Computed values

| crystal | symmetry | system | theory | remark | result |
|---|---|---|---|---|---|
| Ge in place of one Ti atom in the top plane of the Si/Ti-terminated C54-TiSi2(131) surface | - | axes a < b < c | r2SCAN+rVV10 on rescaled rev-vdW-DF2 geometries | the same calculation in rev-vdW-DF2 missed its lab check on pure metals | E_sub (Ge replacing Ti, solid Ge and Ti as references) 1.42 eV; segregation energy E_seg with respect to the same type of site at a depth of 4.6 Å (negative if this site is favoured) -2.94 eV |
| InP (F-43m) with Tl on 3.12% of the In sites (6.1×10²⁰ cm⁻³) | - | periodic array of neutral dopants, at the undoped r2SCAN+rVV10 lattice, no spin-orbit coupling | LAK on r2SCAN geometries | not checked against measurements | electron–dopant coupling strength (RMS matrix element × cell volume, Δk = 0.93 Å⁻¹, 0.90 eV from the CB edge) 120 eV Å³ |
| product complex (PC) for RuF₅ + H₂O₂ → Ru(OOH)F₄ + HF (protolysis, gas phase) | - | spin-3/2 state | PBE0-D3(BJ)//ωB97X-D3(BJ) | not checked against measurements | 298 K enthalpy referenced to the isolated reactants -116.2 kJ/mol |
| monoclinic ZrO₂ | - | La on the Zr site next to N on the O site, charge +1, spin 1/2, on the O site with 3 Zr at a mean 2.09 Å, about C1 symmetry, nucleus: La with 6 O at 2.24 to 2.44 Å and 1 N at 2.94 Å, part of the defect, 2.94 Å from the atom with the most spin | PBEsol on HSE06 geometries | the isotropic part lacks core polarization | isotropic hyperfine constant a_iso of ¹³⁹La -0.97 MHz; ¹³⁹La dipolar hyperfine term A_dip (A∥ = A_iso + 2A_dip) 1.26 MHz |
| monoclinic HfO₂ | No. 14 | In on the Hf site next to Sc on the Hf site, charge -1, spin 1/2, about C1 symmetry, nucleus: O with 2 Hf at 2.01 to 2.12 Å and 1 In at 2.11 Å, 2.93 Å from the atom with the most spin | PBEsol on HSE06 geometries | a lower, rearranged state exists | isotropic ¹⁷O HFCC -4.04 MHz; ¹⁷O anisotropic HFCC A_aniso (A∥ = A_iso + 2A_aniso) -6.89 MHz; ¹⁷O C_Q -2.44 MHz; spin-up minus spin-down electron count in the atom's Voronoi cell 0.042 electrons |
| elementary step Al(CH₃)₃* → Al(CH₃)₂* + CH₃* on IrAl(110) (Al/Ir termination) precovered with 2.9 PF₃ per nm² | - | slab cell with a surface area of 1.02 nm² | optB88-vdW//rev-vdW-DF2 | the same calculation in rev-vdW-DF2 missed its lab check on clean surfaces' barriers; a bond is so stretched that an adsorbate may be little more than its pieces; no saddle, as the path falls straight to the products | energy of the highest point on the proposed reaction path with respect to the isolated adsorbed products 0.69 eV |
| hexagonal La2O3 | P-3m1 | Y on La's site next to Zr on La's site, charge 0, spin 1/2, about Cs symmetry, nucleus: Y with 6 O at 2.25 to 2.41 Å, part of the defect, 3.95 Å from the atom with the most spin | PBEsol on HSE06 geometries | this charge is never the stable one; the isotropic part lacks core polarization | isotropic HFCC of ⁸⁹Y -6.76 MHz; anisotropic ⁸⁹Y hyperfine parameter b (A∥ = a + 2b) -0.23 MHz |
| lone Co adatom on the Zn-alloyed Al(111) surface, with Zn in 25% of top-layer sites | - | - | r2SCAN+rVV10 | this method missed its lab check on metal adatoms; a lower site may have been missed; functionals disagree on its spin; the added element's arrangement is assumed; one such structure, met by chance | adsorption energy relative to the gas-phase atom after incorporation into or restructuring of the surface -5.057 eV |